Simulation summary

Crystal  Symmetry  Case  Method  Result  expt.
hexagonal CdTe  -  at a pressure of 8 GPa  r²SCAN  lattice parameter a 4.404 Å; unit-cell edge length c 7.288 Å; calculated density 6.511 g/cm3; mean NN distance 2.708 Å; distance from tellurium to the closest atom in its first coordination shell 2.708 Å; longest Te bond length in the first coordination shell 2.710 Å  CdTe (wurtzite, P63mc) at ambient pressure: a = 4.58, c = 7.5 Å, density 5.9 g/cm³ (300 K)
Pd2CuIn  I4/mmm  -  r²SCAN  lattice parameter a 4.095 Å; unit-cell edge length c 7.263 Å; calculated density 10.67 g/cm3; mean NN distance 2.737 Å  -
Y3PS2  P-3m1  -  r²SCAN  lattice parameter a 3.947 Å; unit-cell edge length c 9.663 Å; calculated density 4.607 g/cm3; mean NN distance 2.772 Å  -
GeSi3C4  P-4m2  [001] axis strained uniaxially by -3%  r²SCAN  lattice parameter a 3.143 Å; unit-cell edge length c 8.548 Å; calculated density 4.029 g/cm3; mean NN distance 1.891 Å; distance from germanium to the closest atom in its first coordination shell 1.948 Å; longest Ge bond length in the first coordination shell 1.948 Å  -
HfZrNbTe6  P3m1  biaxially strained by +0.8% in the (0001) plane  r²SCAN+rVV10  lattice parameter a 3.913 Å; unit-cell edge length c 20.21 Å; calculated density 6.991 g/cm3; mean NN distance 2.868 Å; distance from zirconium to the closest atom in its first coordination shell 2.891 Å; longest Zr bond length in the first coordination shell 2.892 Å  -
InGaNAs  R3m  -3% biaxial strain in the (0001) plane  r²SCAN  lattice parameter a 3.626 Å; unit-cell edge length c 38.45 Å; calculated density 6.222 g/cm3; mean NN distance 2.176 Å; distance from indium to the closest atom in its first coordination shell 2.147 Å; longest In bond length in the first coordination shell 2.192 Å  -
In2Al2As3Sb  R3m  [1-100] axis strained uniaxially by +1%  r²SCAN  lattice parameter a 4.267 Å; unit-cell edge length c 41.75 Å; calculated density 4.800 g/cm3; mean NN distance 2.547 Å; distance from arsenic to the closest atom in its first coordination shell 2.449 Å; longest As bond length in the first coordination shell 2.639 Å  -
MoCo  P4/mmm  biaxially strained by +2% in the (001) plane  r²SCAN  lattice parameter a 2.678 Å; unit-cell edge length c 3.616 Å; calculated density 9.921 g/cm3; mean NN distance 2.618 Å; distance from molybdenum to the closest atom in its first coordination shell 2.618 Å; longest Mo bond length in the first coordination shell 2.678 Å  -